Within r2SCAN+rVV10, InScTe$_{3}$ (No. 36) (at 300 K) is found to have a median MFP of heat-carrying phonons of 53 nm, a median v$_{g}$ of heat-carrying phonons of 1.6 km/s and a median heat-carrier lifetime of 29 ps.

NaLiNiPO$_{4}$F (No. 14) (at 600 K) was studied in r2SCAN+U, where its median MFP of heat-carrying phonons equals 6.4 nm, its median v$_{g}$ of heat-carrying phonons equals 3.3 km/s and its median heat-carrier lifetime equals 1.8 ps.

IrMgBiO$_{6}$ (No. 163) (at 300 K) was studied in r2SCAN meta-GGA, where its median MFP of heat-carrying phonons equals 29 nm, its median v$_{g}$ of heat-carrying phonons equals 2.4 km/s and its median heat-carrier lifetime equals 12 ps.

FeMgP$_{2}$O$_{7}$ (No. 2) (at 300 K) was studied in r2SCAN+U, where its median MFP of heat-carrying phonons equals 28 nm, its median v$_{g}$ of heat-carrying phonons equals 3.3 km/s and its median heat-carrier lifetime equals 7.5 ps.